natrochalcite-type RbH<sub>3</sub>Cu<sub>2</sub>S<sub>2</sub>O<sub>10</sub> (at the lattice parameters of KH<sub>3</sub>Cu<sub>2</sub>S<sub>2</sub>O<sub>10</sub>) was studied in B3PW91, where its maximum local spin moment equals 0.752 μ_B. TiOsFeAl (F-43m) (+1.2% biaxial strain in the (001) plane) was studied in LDA, where its net magnetization equals 0.2 μB per atom. BeHgSnSe<sub>4</sub> (I-4, #82) was studied in MN15-L, where its effective mass of electrons equals 0.16 m_0. C<sub>14</sub>H<sub>18</sub>Ag<sub>2</sub>Cl<sub>4</sub>As<sub>2</sub> (C2/m, #12) was studied in r²SCAN+D3(BJ), where its formation energy from the elements equals -0.1 eV/atom. Co<sub>5</sub>Pd (P-3m1, #164) was studied in MACE-MPA-0 (machine-learned potential), where its volume equals 12 Å3/atom. Within WC, MgNi<sub>2</sub>Te<sub>3</sub> (P6<sub>3</sub>22, #182) ((0001) plane strained biaxially by +1.6%) is found to have a near-Fermi-level density of states (DOS, window half-width ≈ 0.4 eV) of 0.638 states/eV per atom. CaCdNb4O12 (C2/m) (-0.5% uniaxial strain along [010]) was studied in r2SCAN (remark: doubtful), where its m<sub>h</sub>* (harmonic average over directions) equals 1.878 m_0. ZrRuMnAl (F-43m, #216) was studied in MACE-MPA-0 (machine-learned potential), where its Hill shear modulus equals 81.40 GPa, its Hill-averaged Young's modulus equals 205.7 GPa, its C<sub>11</sub> equals 237.2 GPa, its C<sub>12</sub> equals 98.93 GPa, its C<sub>44</sub> equals 90.79 GPa and its Voigt-Reuss-Hill Poisson ratio ν<sub>VRH</sub> equals 0.264. TiMn<sub>2</sub>P<sub>2</sub> (I4/mmm, #139) was studied in BLYP, where its formation energy from the elements equals -0.5 eV/atom. Within M11, Cu<sub>2</sub>SiSe<sub>3</sub> (P2<sub>1</sub>/c, #14) ((001) plane strained biaxially by +0.75%) (remark: doubtful: the k-points may have missed a band edge, or a crossing of bands) is found to have a theoretical band gap E<sub>g</sub> of 6.5 eV. Hf<sub>3</sub>S<sub>5</sub>Te (P3m1, #156) ((0001) plane strained biaxially by +3.6%) was studied in HSE06+D3(BJ), where its theoretical band gap E<sub>g</sub> equals 0.4 eV. Ta2Ru3CrN6 (C2/m) was studied in PET-OMat-S (machine-learned potential), where its lowest zone-centre optic mode frequency (negative when imaginary) equals -183.7 cm⁻¹. Within PBEsol, RhAg<sub>6</sub> (I4/mmm, #139) is found to have a volumetric mass density of 11.02 g/cm3, a nearest-neighbor distance averaged over all atoms of 2.800 Å, an a of 2.808 Å, a cell parameter along the c axis of 28.67 Å and an average Rh-site bond length (12 nearest neighbors) of 2.796 Å. Within r2SCAN, Cd<sub>3</sub>Be<sub>5</sub>S<sub>4</sub>Se<sub>4</sub> (P3m1, #156) (pressurized to 8 GPa) is found to have a volume of 18 Å3/atom. Within rMS-RPBEl, LuBiO<sub>2</sub> (R-3m, #166) (+1.5% axial strain in the [0001] direction) is found to have a near-Fermi-level density of states (DOS, window half-width ≈ 0.2 eV) of 0.126 states/eV per atom. ZnSiSbAs (I212121) was studied in PBEsol, where its theoretical minimum direct band gap equals 0.295 eV.